We ran PET-OMat-S (machine-learned potential) on Ti2TaNbSi8 in C222 and found that its volume per atom is 14.5 A^3/atom.

When a (11-20)-oriented rhombohedral FeRuZr2Se2 surface in R3m, No. 160 (d_slab = 8.4 Å) is calculated with RPBE (remark: doubtful: it includes the strain energy of another functional's geometry), the surface energy σ is 1.11 J/m2.